Calculated properties

formula	symmetry	case	method	remark	result
tetragonal LaRu2P2	No. 139	neutral ruthenium-on-lanthanum antisite defect, 25-atom cell	MS2	-	D(E) averaged from about 0.4 eV below to about 0.4 eV above E_F 0.421 states/eV per atom
rhombohedral Co3Ge2SeS	No. 160	-	DFT-PBE	doubtful: it includes the strain energy of another functional's geometry	energy relative to the composition-weighted average of Co3Ge2Se2 and Co3Ge2S2 in their R-3m forms -0.747 meV/atom